HfPtAl [P6$_3$/mmc] by DFT-r2SCAN → ρ$_{calc}$ 13.02 g/cc, E$_{coh}$ 6.21 eV per atom, D(E$_F$) 0.53 per eV per atom
lithium cobalt phosphate [Pc] by PBE+U → ρ$_{calc}$ 3.04 g/cc
Fe$_3$O$_5$ [C2/c] by r2SCAN+U → ρ$_{calc}$ 5.11 g/cc, decomposition energy ΔE$_d$ (compound minus competing phases) 119 meV per atom, D(E$_F$) 0.08 per eV per atom
Cu$_4$Rh$_5$O$_{10}$ [C2/m] by DFT-r2SCAN → ρ$_{calc}$ 6.61 g/cc, decomposition energy ΔE$_d$ (compound minus competing phases) 39 meV per atom, E$_{coh}$ 4.53 eV per atom, D(E$_F$) 0.31 per eV per atom